Simulation summary

Task: estimate the HSE06 on r2SCAN geometries result for cubic SrTiO3 (Pm-3m) containing 2.1×10²¹ cm⁻³ substitutional Ce on Ti sites (12.5% site fraction) (neutral dopants in a periodic supercell, undoped r2SCAN lattice parameters, without SOC) (remark: not checked against measurements; forms that distort the whole host were lower; other states lie between the host-like edges).
Answer: calculated occupied–unoccupied gap of the doped cell on the sampled k-grid 3.428 eV

Q: What does RPBE on r2SCAN geometries give for Ta diffusion by exchange with a vacancy in RhSi [No. 62] (substitutional on the Rh site, paired with a Rh vacancy, b < a < c setting) (remark: not checked against measurements; may not be converged with the cell's size)?
A: The binding energy of the solute–vacancy pair (positive values mean binding) is 0.29 eV.

Q: What does rev-vdW-DF2 give for an adsorbed Sn monomer on the clean (001) surface of beta-Mo2N?
A: The shortest distance to an N atom at the transition state of the lowest-barrier hop is 2.49 angstrom, the adatom height at the transition state of the easiest hop, relative to the clean surface's outermost atom is 1.99 angstrom, the Bader charge in the transition state (TS) of the easiest hop is 0.15 e and the magnitude of the adatom's Hirshfeld spin moment at the transition state of the lowest-barrier hop is 0.00 Bohr magnetons.

Q: What does DFT (r2SCAN) give for Zn at an interstitial site in Ti2AlN [No. 194]?
A: The q_Bader(Zn) is -2.39 e, the atomic magnetic moment of zinc is 0 Bohr magnetons, the defect relaxation volume is 10.3 Å^3, the closest Zn-Al contact is 2.24 angstrom and the closest Zn-Ti contact is 2.77 angstrom.

Task: estimate the DFT-PBEsol result for V_C-mediated S_C diffusion in cubic diamond (C) (path: the lowest for long-range travel, charge 0) (remark: the same calculation in r2SCAN missed its lab check).
Answer: lowest eigenvalue of the saddle-point elastic dipole tensor relative to the orientation-averaged ground state (positive for lattice expansion) -20.9 eV, second-largest eigenvalue of the migration dipole tensor P_sad − ⟨P_gs⟩, ground state averaged over its orientations, positive sign for dilation 23.2 eV and largest principal value of the saddle-point elastic dipole tensor relative to the orientationally averaged ground-state dipole tensor (positive for lattice expansion) 39.2 eV

Task: estimate the LAK on r2SCAN geometries result for an In atom (neighbours O at 2.12, 2.17, 2.20, 2.21 and 2.27 Å; H at 1.87 Å; nearest metal Zn at 2.92 Å; 1.87 Å from the defect) at interstitial H (charge -1; as H on metal; nearest metals In at 1.9 Å, In at 2.1 Å, Zn at 2.7 Å, Zn at 2.9 Å and In at 3.1 Å) in amorphous In-Ga-Zn oxide (In:Ga:Zn = 5:1:6) (remark: such values missed their lab check, which had only other elements; a learned potential made the glass; usually not the lowest form at this charge).
Answer: nuclear quadrupole interaction constant C_Q(¹¹⁵In) -204 MHz and η_Q 0.57

Q: What does PBEsol on r2SCAN geometries give for the Al recoil in AlAs [No. 216] (E_recoil = 10.9 eV, single run, T = 0 K, N = 144 atoms, CN = 4 (As), PKA direction [-1 1 0.2], 43° off the PKA→As bond vector, impact parameter b = 0.6 Å to Al 4.0 Å ahead) (remark: not checked against measurements)?
A: The trajectory's peak potential energy above that of the defect-free crystal is 8.13 eV.

Task: estimate the ωB97M-V/SMD//B3LYP-D4 result for the second intermediate in the aqueous cleavage of the Si-Si bond of Si(SiH3)F2-SiH3 (a cluster model of silicon) by water (6 further explicit waters, in pure water, associative path; at this point: with the bond broken and a new group on the center).
Answer: IAO net charge q(Si) of the central atom 1.62 e, leaving Si atom charge (IAO) -0.22 e and Wiberg bond index (WBI) for the new Si-O bond 0.81

Task: estimate the PBEsol ΔSCF on r2SCAN+rVV10 geometries result for an N atom (in H3N2; bonded to H and N, and to Zn of the surface) of the adsorbed product of the step N2H4 → NHNH2* + H* (N2H4 dissociates at a bond to H) on clean wurtzite ZnO(10-10) (coverage 0.75 × 10¹⁴ cm⁻²) (remark: the product may have lower forms).
Answer: BE(N 1s) relative to E_vac of the surface prior to adsorption (single-line experimental calibration) 403.52 eV

Q: What does r2SCAN + T-matrix and Boltzmann transport give for Fe at an interstitial site in β-Si3N4 (q = +2, 4 unpaired e⁻, directional avg., excl. free-carrier scattering) (remark: this method missed its lab check on dopants that give free carriers; the defect's scattering is probably a little low; leaves out scattering by the defect's spin or reorientation; this method makes the pure crystal's conductivity far too high; a defect's relative effect may be much too large; rough, as an atom is too loosely held to be harmonic)?
A: The defect concentration for a 10% reduction in lattice thermal conductivity at room temperature is 1.5e+19 cm⁻³ and the defect concentration for a 50% reduction in lattice thermal conductivity at room temperature is 2.2e+20 cm⁻³.

Task: estimate the r2SCAN+rVV10//rev-vdW-DF2 result for the elementary step *NiCl → *Ni + *Cl on the Al-terminated (10-11) surface of Ni2Al3 (remark: this method puts whole depositions too far uphill).
Answer: energy of reaction with all species adsorbed separately 0.29 eV

Q: What does DFT (r2SCAN) give for the Hf_Mo defect in an MIM stack of amorphous Al2O3 between Mo(110) electrodes with an excess of 6.2 O/nm² (interface 1, electrode-side interfacial plane, coordination 6 Mo + 3 O, 8.9×10^13 cm^-2) (remark: one site in one model)?
A: The shortest bond length of the Hf atom, to O is 2.140 angstrom and the Q_Bader(Hf) is 1.83 e.